Ti4GaSn in C2/m
functional: r2SCAN meta-GGA
resistivity times mean free path along worst axis: 53.8 ×10⁻¹⁶ Ω m²

keithconnite (Pd₂₀Te₇)
functional: r2SCAN meta-GGA
resistivity times mean free path along worst axis: 31.7 ×10⁻¹⁶ Ω m²

Sc₃FeZn₂ in P4/mmm
functional: r2SCAN meta-GGA
resistivity times mean free path along worst axis: 18.7 ×10⁻¹⁶ Ω m²
spin polarisation of current: 28 %

CaHf2Ir3 in P4/mmm
functional: r2SCAN meta-GGA
resistivity times mean free path along worst axis: 22.1 ×10⁻¹⁶ Ω m²
spin polarisation of current: 10 %

TaZn2Ga4 in I4/mmm
functional: r2SCAN meta-GGA
resistivity times mean free path along worst axis: 11.2 ×10⁻¹⁶ Ω m²

ReIr₂ in Cmcm
functional: r2SCAN meta-GGA
resistivity times mean free path along worst axis: 21.4 ×10⁻¹⁶ Ω m²

Ba₄Ag₃Au in Pm
functional: r2SCAN meta-GGA
resistivity times mean free path along worst axis: 33.8 ×10⁻¹⁶ Ω m²

SrPtAuGa₂ in P4/nmm
functional: r2SCAN meta-GGA
resistivity times mean free path along worst axis: 25.2 ×10⁻¹⁶ Ω m²